Calculated properties

| Crystal | Functional | Remark | Result | measured |
|---|---|---|---|---|
| holmium monotelluride (100) on AlGaN2(010) [wurtzite (10-10)] | r2SCAN+rVV10 with HSE06 band edges | this method failed a lab check: a barrier's change between two metals on one substrate; 4f levels left out | barrier height Φ_Bn 1.98 eV; barrier height Φ_Bp 2.41 eV | - |
| HfRu(110) on germanium(110) | r2SCAN+rVV10 with HSE06 band edges | this method failed a lab check: a barrier's change between two metals on one substrate | barrier height Φ_Bn 0.525 eV; barrier height Φ_Bp 0.146 eV | - |
| scandium trialuminide (100) on rhombohedral germanium telluride (11-20) | r2SCAN+rVV10 with HSE06 band edges | this method failed a lab check: a barrier's change between two metals on one substrate | barrier height Φ_Bn 0.476 eV | - |
| a-Si3N4/4H-SiC interface | r2SCAN with hybrid band edges | a learned potential made the glass; this method failed a lab check: barrier for electrons | conduction band offset (Si3N4 relative to 4H-SiC) 1.14 eV | - |
| dinickel silicide (001) on Mg2PN3(100) | r2SCAN+rVV10 with HSE06 band edges | this method failed a lab check: a barrier's change between two metals on one substrate | barrier height Φ_Bn 3.12 eV; barrier height Φ_Bp 2.03 eV | - |
| molybdenum monoboride (001) on zinc oxide (10-10) | r2SCAN+rVV10 with HSE06 band edges | this method failed a lab check: a barrier's change between two metals on one substrate | barrier height Φ_Bn 0.289 eV; barrier height Φ_Bp 2.23 eV | - |
| Rh(111) on Al2SiO5(101) (andalusite structure) | r2SCAN+rVV10 with HSE06 band edges | - | barrier height Φ_Bn 3.20 eV | - |
| hexagonal carbon(0001) on bismuth tetratitanate (100) | r2SCAN+rVV10 with HSE06 band edges | this method failed a lab check: a barrier's change between two metals on one substrate | barrier height Φ_Bn 1.20 eV; barrier height Φ_Bp 2.36 eV | - |
| molybdenum phosphide (10-10) on cobalt(II) fluoride (110) | r2SCAN+rVV10 with HSE06 band edges | this method failed a lab check: a barrier's change between two metals on one substrate | barrier height Φ_Bn 2.51 eV; barrier height Φ_Bp 2.46 eV | - |
| gold(100) contact to 1L WSSe (Se side down) | r2SCAN+rVV10 with HSE06 band edges | this method failed a lab check: a barrier's change between two contacts, against spectra | barrier height Φ_Bn 1.14 eV; barrier height Φ_Bp 0.790 eV | - |
| zirconia(100) (polar orthorhombic hafnia structure)/copper(001) interface | r2SCAN+rVV10 with HSE06 band edges | - | barrier height Φ_Bn 1.37 eV | Cu on ZrO2: Schottky barrier for electrons 3.25 eV (ALD film on (100) Si, internal photoemission) |
| Cu(001) on LiYF4(112) (scheelite structure) | r2SCAN+rVV10 with HSE06 band edges | - | barrier height Φ_Bn 3.94 eV | - |
| iron rhodium (100) on calcium peroxide (001) | r2SCAN+rVV10 with HSE06 band edges | this method failed a lab check: a barrier's change between two metals on one substrate | barrier height Φ_Bn 3.99 eV; barrier height Φ_Bp 1.12 eV | - |
| tantalum diselenide contact to 1L indium monoselenide | r2SCAN+rVV10 with HSE06 band edges | this method failed a lab check: a barrier's change between two contacts, against spectra | barrier height Φ_Bn 1.40 eV; barrier height Φ_Bp 1.01 eV | - |
| tungsten carbide (10-10) on indium antimonide (100) | r2SCAN+rVV10 with HSE06 band edges | this method failed a lab check: a barrier's change between two metals on one substrate | barrier height Φ_Bn -0.0561 eV; barrier height Φ_Bp 0.145 eV | - |
| ruthenium diboride (110) on CaZn2As2(10-11) | r2SCAN+rVV10 with HSE06 band edges | this method failed a lab check: a barrier's change between two metals on one substrate | barrier height Φ_Bn 0.458 eV; barrier height Φ_Bp 0.755 eV | - |
| LaZn(110) on hexagonal gallium nitride (11-20) | r2SCAN+rVV10 with HSE06 band edges | this method failed a lab check: a barrier's change between two metals on one substrate | barrier height Φ_Bn 0.975 eV; barrier height Φ_Bp 2.22 eV | - |
| AlB2-type yttrium disilicide (11-20) on copper zinc silicon sulfide (010) | r2SCAN+rVV10 with HSE06 band edges | this method failed a lab check: a barrier's change between two metals on one substrate | barrier height Φ_Bn 1.06 eV; barrier height Φ_Bp 1.64 eV | - |
| R32 Ni3Se2(01-12) on Imma MgB7(010) | r2SCAN+rVV10 with HSE06 band edges | this method failed a lab check: a barrier's change between two metals on one substrate | barrier height Φ_Bn 1.65 eV; barrier height Φ_Bp 0.499 eV | - |
| Nb2Se(100) on VFeSb(110) | r2SCAN+rVV10 with HSE06 band edges | this method failed a lab check: a barrier's change between two metals on one substrate | barrier height Φ_Bn 0.612 eV; barrier height Φ_Bp 0.833 eV | - |
| SiGe(001) with a Pd2Ge overlayer | r2SCAN with HSE06 band edges | - | barrier height Φ_Bn 0.748 eV; barrier height Φ_Bp 0.286 eV | - |
| trinickel phosphide (110) on germanium(100) | r2SCAN+rVV10 with HSE06 band edges | this method failed a lab check: a barrier's change between two metals on one substrate | barrier height Φ_Bn 0.807 eV; barrier height Φ_Bp -0.136 eV | - |
| dicobalt silicide (100) on magnesium pyrovanadate (001) | r2SCAN+rVV10 with HSE06 band edges | this method failed a lab check: a barrier's change between two metals on one substrate | barrier height Φ_Bn 0.536 eV; barrier height Φ_Bp 3.69 eV | - |
| cobalt monosilicide (100) on CdZnTe2(001) [zincblende (100)] | r2SCAN+rVV10 with HSE06 band edges | this method failed a lab check: a barrier's change between two metals on one substrate | barrier height Φ_Bn 0.826 eV; barrier height Φ_Bp 0.703 eV | - |
| Nb(110) on Sr-ended SrZrO3(101) (orthorhombic perovskite structure) | r2SCAN+rVV10 with HSE06 band edges | - | barrier height Φ_Bn 0.823 eV | - |
| P63/mmc Co(0001) on Fm-3m NiO(100) | r2SCAN+rVV10 with HSE06 band edges | this method failed a lab check: a barrier's change between two metals on one substrate | barrier height Φ_Bn 2.52 eV; barrier height Φ_Bp 2.11 eV | - |
| PtSb(10-11) on tin dioxide (110), fit 2 | r2SCAN+rVV10 with HSE06 band edges | this method failed a lab check: a barrier's change between two metals on one substrate | barrier height Φ_Bn 0.0244 eV; barrier height Φ_Bp 2.83 eV | - |
| nickel germanide (101) on cubic cadmium selenide (110) | r2SCAN+rVV10 with HSE06 band edges | this method failed a lab check: a barrier's change between two metals on one substrate | barrier height Φ_Bn 0.153 eV; barrier height Φ_Bp 1.24 eV | - |
| lithium(111) on RuGa2(010) | r2SCAN+rVV10 with HSE06 band edges | this method failed a lab check: a barrier's change between two metals on one substrate | barrier height Φ_Bn 0.907 eV; barrier height Φ_Bp -0.318 eV | - |
| sodium(100) on strontium telluride (100) | r2SCAN+rVV10 with HSE06 band edges | this method failed a lab check: a barrier's change between two metals on one substrate | barrier height Φ_Bn 0.0524 eV; barrier height Φ_Bp 2.15 eV | - |
| aluminum(110) on magnesium germanium phosphide (100), fit 3 | r2SCAN+rVV10 with HSE06 band edges | this method failed a lab check: a barrier's change between two metals on one substrate | barrier height Φ_Bn 1.30 eV; barrier height Φ_Bp 0.782 eV | - |
| Fm-3m Al(111) on Pnnm RuSb2(101), fit 2 | r2SCAN+rVV10 with HSE06 band edges | this method failed a lab check: a barrier's change between two metals on one substrate | barrier height Φ_Bn 0.402 eV; barrier height Φ_Bp 0.120 eV | - |